Computed values

Compound  Space group  System  Theory  Remark  Result  measured
α-TiNBr  #59  -1.5% biaxial strain in the (001) plane  PBE+D3(BJ)  doubtful  mh* (harmonic average over directions) 0.346 m_0  -
anatase (TiO₂)  -  -2% biaxial strain in the (100) plane  GFN1-xTB (tight binding)  doubtful  mh* (harmonic average over directions) 1.091 m_0  unstrained TiO2 (anatase, I41/amd): hole mass = 0.8 m_e
rhombohedral Cd₅SeTe₄  #160  -3.6% biaxial strain in the (0001) plane  GGA-PBEsol  doubtful: the gap is so narrow that the bands may be inverted  mh* (harmonic average over directions) 0.096 m_0  -
trigonal InAl₃N₄  #156  +2% biaxial strain in the (0001) plane  GGA-PBEsol  -  mh* (harmonic average over directions) 0.816 m_0; strain-induced change in total energy 10.02 meV/atom; average in-plane normal stress (+ tensile, − compressive) 6.799 GPa  -
tetragonal Pb₂TiSnO₆  #123  -  PBEsol+U  doubtful  mh* (harmonic average over directions) 1.465 m_0  -
trigonal SnGeSi₂O₈  #143  at 4 GPa  r²SCAN  -  mh* (harmonic average over directions) 1.529 m_0  -
orthorhombic YNbO₄  #65  -  GGA-PBEsol  -  mh* (harmonic average over directions) 2.228 m_0; GH 77.60 GPa; Hill-averaged Young's modulus 203.8 GPa; Poisson's ratio (Hill) 0.313; polycrystalline P-wave velocity 7.408 km/s  -
tetragonal Ge₂ZrTiO₆  #107  -  r2SCAN+rVV10  -  mh* (harmonic average over directions) 0.655 m_0  -
cubic Pb₂ZrHfO₆  #225  on the lattice of Pb2ZrTiO6  GGA-PBE  -  mh* (harmonic average over directions) 0.451 m_0  -
orthorhombic Li₃SbO₄  #31  -  RPBE  doubtful  mh* (harmonic average over directions) 3.140 m_0  -
cubic Sr₂TiSnO₆  #225  on the lattice of Ba2TiSnO6  LAK  doubtful  mh* (harmonic average over directions) 1.205 m_0  -
monoclinic SiGe₂N₄  #11  +1% biaxial strain in the (010) plane  LDA  -  mh* (harmonic average over directions) 1.443 m_0  -
tetragonal perovskite RbTaO3  P4mm  -  r2SCAN+D3(BJ)-ATM  doubtful  mh* (harmonic average over directions) 1.471 m_0  -
trigonal Ga₆P₅As  #156  -  PBE+D3  -  mh* (harmonic average over directions) 0.203 m_0  -
BaSrHf2O6  P4/mmm  -  r²SCAN  doubtful  mh* (harmonic average over directions) 1.214 m_0  -
LaYAl2O6  R32  +2.4% biaxial strain in the (0001) plane, other dimensions held  GGA-PBEsol  -  mh* (harmonic average over directions) 0.956 m_0; strain-induced change in total energy 17.66 meV/atom; average in-plane normal stress (+ tensile, − compressive) 11.13 GPa  -